Calculated properties

PBEsol gives BeOsSi (#107) an elastic stiffness constant C13 of 123.5 GPa, an elastic stiffness constant C33 of 581.0 GPa, an elastic stiffness constant C44 of 220.5 GPa, a ν_H of 0.189, a v_L (polycrystal) of 6.870 km s⁻¹ and an isotropic aggregate V_S of 4.255 km s⁻¹.
r2SCAN predicts that Mn3Fe2Pt (P3m1) (remark: not the ground state) has an elastic stiffness constant C13 of 37.33 GPa, an elastic stiffness constant C33 of 262.7 GPa, an elastic stiffness constant C44 of 37.88 GPa, a largest single-site spin moment (m_max) of 3.901 μB, a ν_H of 0.326 and a v_L (polycrystal) of 4.187 km s⁻¹.
PBEsol gives Mg2AlVO6 (R3) an elastic stiffness constant C13 of 85.81 GPa, an elastic stiffness constant C33 of 284.2 GPa, an elastic stiffness constant C44 of 76.08 GPa, a ν_H of 0.279, a v_L (polycrystal) of 8.710 km s⁻¹ and an isotropic aggregate V_S of 4.822 km s⁻¹.
PBEsol predicts that Co8Cu (#139) has an elastic stiffness constant C13 of 188.0 GPa, an elastic stiffness constant C33 of 313.2 GPa, an elastic stiffness constant C44 of 159.5 GPa, a largest single-site spin moment (m_max) of 1.633 μB, a ν_H of 0.300 and a v_L (polycrystal) of 6.300 km s⁻¹.
PBEsol predicts that Sc4PtCo2Ga (#166) has an elastic stiffness constant C13 of 77.20 GPa, an elastic stiffness constant C33 of 201.2 GPa, an elastic stiffness constant C44 of 46.84 GPa, a largest single-site spin moment (m_max) of 0.881 μB, a ν_H of 0.314 and a v_L (polycrystal) of 5.094 km s⁻¹.
r2SCAN predicts that Ti2InSi (#123) (keeping the Ti2InGa lattice) has an elastic stiffness constant C13 of 55.89 GPa, an elastic stiffness constant C33 of 189.6 GPa, an elastic stiffness constant C44 of 64.61 GPa, a ν_H of 0.316, a v_L (polycrystal) of 5.269 km s⁻¹ and an isotropic aggregate V_S of 2.735 km s⁻¹.
PBEsol predicts that NaLiPb2Cl6 (R3) (on the lattice of NaLiSn2Cl6) has an elastic stiffness constant C13 of 15.48 GPa, an elastic stiffness constant C33 of 25.19 GPa, an elastic stiffness constant C44 of 10.47 GPa, a ν_H of 0.334, a v_L (polycrystal) of 2.761 km s⁻¹ and an isotropic aggregate V_S of 1.380 km s⁻¹.
PBEsol predicts that RbK2Cu3As2 (#166) has an elastic stiffness constant C13 of 19.29 GPa, an elastic stiffness constant C33 of 49.34 GPa, an elastic stiffness constant C44 of 18.38 GPa, a ν_H of 0.274, a v_L (polycrystal) of 3.285 km s⁻¹ and an isotropic aggregate V_S of 1.832 km s⁻¹.
BLYP predicts that TaZnAl2 (#139) has an elastic stiffness constant C13 of 55.76 GPa, an elastic stiffness constant C33 of 223.4 GPa, an elastic stiffness constant C44 of 75.87 GPa, a ν_H of 0.235, a v_L (polycrystal) of 5.320 km s⁻¹ and an isotropic aggregate V_S of 3.130 km s⁻¹.
r2SCAN predicts that NbNi4 (#166) has an elastic stiffness constant C13 of 116.6 GPa, an elastic stiffness constant C33 of 350.9 GPa, an elastic stiffness constant C44 of 70.06 GPa, a largest single-site spin moment (m_max) of 0.826 μB, a ν_H of 0.373 and a v_L (polycrystal) of 5.383 km s⁻¹.
r2SCAN+rVV10 predicts that ZrHfSnS6 (#156) has an elastic stiffness constant C13 of 9.63 GPa, an elastic stiffness constant C33 of 34.44 GPa, an elastic stiffness constant C44 of 9.74 GPa and a ν_H of 0.227.
r2SCAN predicts that HfIr (P4/mmm) (on the lattice of NbIr) has an elastic stiffness constant C13 of 250.0 GPa, an elastic stiffness constant C33 of 437.3 GPa, an elastic stiffness constant C44 of 67.48 GPa, a ν_H of 0.393, a v_L (polycrystal) of 4.542 km s⁻¹ and an isotropic aggregate V_S of 1.907 km s⁻¹.
PBEsol gives SrNiO3 (#186) an elastic stiffness constant C13 of 26.07 GPa, an elastic stiffness constant C33 of 206.8 GPa, an elastic stiffness constant C44 of 2.79 GPa and a ν_H of 0.368.
PBEsol gives Ca2HFBr2 (#115) (remark: doubtful: it relaxed to a cell whose proportions differ from the given one's by over 8%) an elastic stiffness constant C13 of 15.05 GPa, an elastic stiffness constant C33 of 13.30 GPa, an elastic stiffness constant C44 of 15.52 GPa, a ν_H of 0.194, a v_L (polycrystal) of 3.505 km s⁻¹ and an isotropic aggregate V_S of 2.160 km s⁻¹.
PBEsol predicts that CrGa3 (#139) (remark: not the ground state) has an elastic stiffness constant C13 of 65.86 GPa, an elastic stiffness constant C33 of 184.3 GPa, an elastic stiffness constant C44 of 50.08 GPa, a largest single-site spin moment (m_max) of 2.244 μB, a ν_H of 0.279 and a v_L (polycrystal) of 4.928 km s⁻¹.
WC predicts that Y2PtZn (#123) has an elastic stiffness constant C13 of 67.63 GPa, an elastic stiffness constant C33 of 127.6 GPa, an elastic stiffness constant C44 of 43.60 GPa, a ν_H of 0.310, a v_L (polycrystal) of 4.104 km s⁻¹ and an isotropic aggregate V_S of 2.155 km s⁻¹.
PBEsol gives NiAgIr6 (P4/mmm) an elastic stiffness constant C13 of 246.8 GPa, an elastic stiffness constant C33 of 447.4 GPa, an elastic stiffness constant C44 of 157.9 GPa, a largest single-site spin moment (m_max) of 0.707 μB, a ν_H of 0.314 and a v_L (polycrystal) of 5.017 km s⁻¹.
PBEsol gives Zn2HfSiO6 (#146) an elastic stiffness constant C13 of 143.1 GPa, an elastic stiffness constant C44 of 107.2 GPa, an isotropic aggregate V_S of 3.824 km s⁻¹ and a Debye temperature from elastic wave velocities of 590.9 K.
PBEsol gives NbPd2Al (P4/mmm) an elastic stiffness constant C13 of 168.1 GPa, an elastic stiffness constant C33 of 257.6 GPa, an elastic stiffness constant C44 of 119.5 GPa, a ν_H of 0.321, a v_L (polycrystal) of 5.691 km s⁻¹ and an isotropic aggregate V_S of 2.924 km s⁻¹.
PBEsol predicts that FeCo9Pd2 (#156) has an elastic stiffness constant C13 of 131.2 GPa, an elastic stiffness constant C33 of 408.1 GPa, an elastic stiffness constant C44 of 57.36 GPa, a largest single-site spin moment (m_max) of 2.641 μB, a ν_H of 0.338 and a v_L (polycrystal) of 5.886 km s⁻¹.
r2SCAN+rVV10 predicts that ScS (#194) has an elastic stiffness constant C13 of 77.66 GPa, an elastic stiffness constant C33 of 212.4 GPa, an elastic stiffness constant C44 of 90.33 GPa, a ν_H of 0.231, a v_L (polycrystal) of 7.523 km s⁻¹ and an isotropic aggregate V_S of 4.450 km s⁻¹.
rVV10 predicts that Lu2CCl2 (#164) (keeping the Sc2CCl2 lattice) has an elastic stiffness constant C13 of 42.35 GPa, an elastic stiffness constant C33 of 126.9 GPa, an elastic stiffness constant C44 of 22.38 GPa and a ν_H of 0.295.
optPBE-vdW gives La2SnI2 (R-3m) an elastic stiffness constant C13 of 10.57 GPa, an elastic stiffness constant C33 of 23.08 GPa, an elastic stiffness constant C44 of 8.37 GPa and a ν_H of 0.264.
rVV10 predicts that VHf2Se6 (#162) has an elastic stiffness constant C13 of 17.86 GPa, an elastic stiffness constant C33 of 45.12 GPa, an elastic stiffness constant C44 of 11.49 GPa, a largest single-site spin moment (m_max) of 1.352 μB and a ν_H of 0.264.
r2SCAN gives CuCd2ScTe4 (#121) an elastic stiffness constant C13 of 38.93 GPa, an elastic stiffness constant C33 of 53.61 GPa, an elastic stiffness constant C44 of 16.71 GPa, a ν_H of 0.372, a v_L (polycrystal) of 3.368 km s⁻¹ and an isotropic aggregate V_S of 1.521 km s⁻¹.
PBEsol predicts that Lu2SnSe (#166) has an elastic stiffness constant C13 of 58.37 GPa, an elastic stiffness constant C33 of 108.1 GPa, an elastic stiffness constant C44 of 63.87 GPa, a ν_H of 0.336, a v_L (polycrystal) of 3.267 km s⁻¹ and an isotropic aggregate V_S of 1.625 km s⁻¹.
PBEsol predicts that LaZnSi (P-6m2) has an elastic stiffness constant C13 of 45.25 GPa, an elastic stiffness constant C33 of 121.4 GPa, an elastic stiffness constant C44 of 64.51 GPa, a ν_H of 0.200, a v_L (polycrystal) of 5.247 km s⁻¹ and an isotropic aggregate V_S of 3.212 km s⁻¹.
PBEsol predicts that Pb2Cu2ZnO2S2 (I4/mmm) has an elastic stiffness constant C13 of 68.16 GPa, an elastic stiffness constant C33 of 96.42 GPa, an elastic stiffness constant C44 of 35.18 GPa, a ν_H of 0.329, a v_L (polycrystal) of 4.121 km s⁻¹ and an isotropic aggregate V_S of 2.079 km s⁻¹.
Experiment gives USbSe (P4/nmm) an ordered moment of 1.5 μB (ZrSiS type, for U). r2SCAN gives USbSe (#129) an elastic stiffness constant C13 of 28.24 GPa, an elastic stiffness constant C33 of 128.8 GPa, an elastic stiffness constant C44 of 38.86 GPa, a largest single-site spin moment (m_max) of 2.612 μB and a ν_H of 0.237.
r2SCAN gives KInBr3 (R-3) an elastic stiffness constant C13 of 12.25 GPa, an elastic stiffness constant C33 of 17.87 GPa, an elastic stiffness constant C44 of 5.78 GPa, a ν_H of 0.363, a v_L (polycrystal) of 2.508 km s⁻¹ and an isotropic aggregate V_S of 1.162 km s⁻¹.
r2SCAN predicts that ScInGaAlS6 (R3) has an elastic stiffness constant C13 of 39.09 GPa, an elastic stiffness constant C33 of 119.1 GPa, an elastic stiffness constant C44 of 24.78 GPa, a ν_H of 0.308, a v_L (polycrystal) of 5.538 km s⁻¹ and an isotropic aggregate V_S of 2.914 km s⁻¹.
BEEF-vdW predicts that PdTl2F6 (#164) has an elastic stiffness constant C13 of 9.83 GPa, an elastic stiffness constant C33 of 21.70 GPa, an elastic stiffness constant C44 of 3.80 GPa, a ν_H of 0.356, a v_L (polycrystal) of 1.969 km s⁻¹ and an isotropic aggregate V_S of 0.930 km s⁻¹.